amorphous 2:3:1 indium-gallium-zinc oxide, In atom (bonded to 6 O at 2.14 to 2.43 Å), non-defective cell, melt-quench realization 5
functional: r2SCAN
remark: such values missed their lab check, which had only other elements; a learned potential made the glass
C_Q(¹¹⁵In): 214 MHz
quadrupolar asymmetry: 0.22

low-density a-InGaZnO4 (ρ = 4.75 g/cm³), In atom (bonded to 5 O; 3.82 Å from the defect) at an O vacancy holding two H (charge 0; as two H on metals; the missing O was bonded to 1 In and 3 Zn; nearest metals Zn at 1.8 Å, In at 1.9 Å, Zn at 2.0 Å, Zn at 3.2 Å and Zn at 3.2 Å)
functional: r2SCAN
remark: such values missed their lab check, which had only other elements; a learned potential made the glass; includes a lasting rearrangement of the glass; the sign means little, as η is near 1
C_Q(¹¹⁵In): 68 MHz
quadrupolar asymmetry: 0.94

amorphous 3:1:1 indium-gallium-zinc oxide, In atom (bonded to 6 O at 2.09 to 2.35 Å), non-defective cell, melt-quench realization 7
functional: HSE06 on r2SCAN geometries
remark: such values missed their lab check, which had only other elements; a learned potential made the glass; the sign means little, as η is near 1
C_Q(¹¹⁵In): 128 MHz

amorphous In2O3, In atom (bonded to 6 O; 3.70 Å from the defect) at an O vacancy holding two H (charge +2; as one H on metal and a hydroxyl; the missing O was bonded to 3 In; nearest metals In at 2.2 Å, In at 2.3 Å, In at 2.4 Å, In at 3.2 Å and In at 3.2 Å)
functional: r2SCAN
remark: such values missed their lab check, which had only other elements; a learned potential made the glass
C_Q(¹¹⁵In): -114 MHz
quadrupolar asymmetry: 0.88

amorphous In-Zn oxide (In:Zn = 2:1), In atom (bonded to 6 O; 3.31 Å from the defect) at interstitial H (charge -1; as a hydroxyl; nearest metals Zn at 2.2 Å, In at 2.3 Å, In at 2.4 Å, In at 2.6 Å and Zn at 2.7 Å)
functional: r2SCAN
remark: such values missed their lab check, which had only other elements; a learned potential made the glass; it may ionize in a larger cell; metals trap two of the electrons, and in HSE06 such forms are almost never as stable as charge +1; includes a lasting rearrangement of the glass
C_Q(¹¹⁵In): -109 MHz
quadrupolar asymmetry: 0.60

amorphous In-Ga-Zn oxide (In:Ga:Zn = 5:1:6), In atom (bonded to 5 O; to 6 O without the defect; 2.90 Å from the defect) at interstitial H (charge -1; as a hydroxyl; nearest metals Zn at 2.3 Å, Zn at 2.6 Å, In at 2.7 Å, In at 2.9 Å and In at 2.9 Å)
functional: r2SCAN
remark: such values missed their lab check, which had only other elements; a learned potential made the glass; it may ionize in a larger cell; metals trap two of the electrons, and in HSE06 such forms are almost never as stable as charge +1; includes a lasting rearrangement of the glass
C_Q(¹¹⁵In): -162 MHz
quadrupolar asymmetry: 0.45

non-crystalline In-Ga oxide of metal composition In:Ga = 1:2, In atom (bonded to 6 O; 4.00 Å from the defect) at an O vacancy holding one H (charge -1; as H on metal; the missing O was bonded to 1 In and 2 Ga; nearest metals Ga at 1.8 Å, In at 2.1 Å, Ga at 2.4 Å, In at 3.0 Å and Ga at 3.6 Å)
functional: HSE06 on r2SCAN geometries
remark: such values missed their lab check, which had only other elements; a learned potential made the glass; it may ionize in a larger cell; metals trap two of the electrons, and in HSE06 such forms are almost never as stable as charge +1
C_Q(¹¹⁵In): -211 MHz

amorphous 4:1:1 indium-gallium-zinc oxide, In atom (bonded to 5 O; 2.60 Å from the defect) at interstitial H (charge +1; as a hydroxyl; nearest metals Zn at 2.5 Å, In at 2.6 Å, In at 2.6 Å, In at 3.3 Å and Zn at 3.4 Å)
functional: r2SCAN
remark: such values missed their lab check, which had only other elements; a learned potential made the glass
C_Q(¹¹⁵In): 187 MHz
quadrupolar asymmetry: 0.71

amorphous In-Ga oxide (In:Ga = 2:1), In atom (with a share of the trapped electrons; neighbours O at 2.14, 2.20 and 2.38 Å; nearest metal In at 3.33 Å; 2.53 Å from the defect) at interstitial H (charge -1; as a hydroxyl; nearest metals Ga at 2.4 Å, In at 2.5 Å, In at 2.7 Å, In at 2.9 Å and In at 3.0 Å)
functional: r2SCAN
remark: such values missed their lab check, which had only other elements; a learned potential made the glass; the structure isn't a minimum in HSE06; it may ionize in a larger cell; metals trap two of the electrons, and in HSE06 such forms are almost never as stable as charge +1; the sign means little, as η is near 1
C_Q(¹¹⁵In): -257 MHz
quadrupolar asymmetry: 0.92

non-crystalline In-Ga oxide of metal composition In:Ga = 3:1, In atom (bonded to 6 O at 2.01 to 2.38 Å), non-defective cell, melt-quench realization 5
functional: r2SCAN
remark: such values missed their lab check, which had only other elements; a learned potential made the glass
C_Q(¹¹⁵In): -325 MHz
quadrupolar asymmetry: 0.54

non-crystalline In-Zn oxide of metal composition In:Zn = 5:1, In atom (bonded to 5 O; 2.64 Å from the defect) at interstitial H (charge +1; as a hydroxyl; nearest metals Zn at 2.4 Å, In at 2.6 Å, Zn at 2.7 Å, In at 2.7 Å and In at 2.8 Å)
functional: r2SCAN
remark: such values missed their lab check, which had only other elements; a learned potential made the glass
C_Q(¹¹⁵In): -210 MHz
quadrupolar asymmetry: 0.60

amorphous In-Ga-Zn oxide (In:Ga:Zn = 3:2:1), In atom (with a share of the trapped electrons; neighbours O at 2.10, 2.15, 2.20 and 2.30 Å; nearest metal In at 2.84 Å; 2.21 Å from the defect) at an O vacancy holding one H (charge -1; as H on metal; the missing O was bonded to 1 In, 1 Ga and 1 Zn; nearest metals Zn at 1.9 Å, Ga at 1.9 Å, In at 2.2 Å, Ga at 3.2 Å and In at 3.7 Å)
functional: LAK on r2SCAN geometries
remark: such values missed their lab check, which had only other elements; a learned potential made the glass; metals trap two of the electrons, and in HSE06 such forms are almost never as stable as charge +1
C_Q(¹¹⁵In): -318 MHz
quadrupolar asymmetry: 0.82